Simulation summary

Crystal & Symmetry & Case & Method & Result \\
\hline
orthorhombic La$_{4}$Ge$_{3}$Sb & Cmmm & - & r²SCAN & bulk modulus B$_{0}$ 57 GPa \\
orthorhombic Ga$_{5}$Pt$_{3}$Ba & Cmcm & - & r²SCAN & crystal density 10.15 g/cm³; decomposition energy ΔE$_{d}$ (compound minus competing phases) 26 meV/atom; cohesive energy 4.42 eV per atom; density of states at the Fermi level 0.37 per eV per atom \\
hexagonal Ti$_{4}$ZnN$_{3}$ (0001) surface & P6$_{3}$/mmc & - & LDA & surface energy σ 2.02 J/m2 \\
C-type Y$_{2}$O$_{3}$ & - & neutral O vacancy & r²SCAN & ΔM$_{tot}$ per vacancy 0.00 μ_B \\
triclinic K$_{2}$GeSe$_{3}$ & P$\bar{1}$ & neutral Se vacancy, Se-rich conditions & r2SCAN+rVV10 & E$_{form}$ 1.49 eV \\
hexagonal Re$_{7}$B$_{3}$ & P6$_{3}$mc & - & r²SCAN & heat of formation -0.24 eV per atom \\
monoclinic InCu$_{15}$Ba$_{16}$O$_{24}$ & Cm & - & r2SCANh & calculated VBM–CBM gap 1.66 eV \\
trigonal Mg$_{4}$Bi$_{2}$O$_{9}$ & P$\bar{3}$c1 & Li at an interstitial site & the study of a defect (r2SCAN, against HSE06's band edges) & formation energy of the defect with the Fermi level at mid-gap, under growth conditions that favour it -0.20 eV; interstitial formation energy at mid-gap (elemental reference) -3.50 eV \\
monoclinic CuAlO$_{5}$As (100) surface & P2$_{1}$/c & - & r²SCAN & r2SCAN molecular adsorption energy of H$_{2}$ -0.08 eV \\
hexagonal ZrNi$_{2}$Ge (0001) surface & P6$_{3}$/mmc & - & r²SCAN & surface energy σ 2.08 J/m2 \\
monoclinic HfSe$_{2}$I$_{2}$ & C2/m & - & HSE06 & calculated direct gap E$_{g}$^dir 2.31 eV; bandgap calculated with spin–orbit coupling (SOC) 2.17 eV; crystal density 5.22 g/cm³; decomposition energy ΔE$_{d}$ (compound minus competing phases) 0 meV/atom \\
rhombohedral TiZrN$_{2}$ & R$\bar{3}$m & Zn at an interstitial site & r²SCAN & E$_{bind}$ (single Zn interstitial) -7.24 eV; insertion voltage for a single Zn atom -3.62 V; volume occupied by a single inserted Zn atom 19.7 Å³; Zn-induced change in net cell magnetic moment (one atom added) 0.00 μ_B \\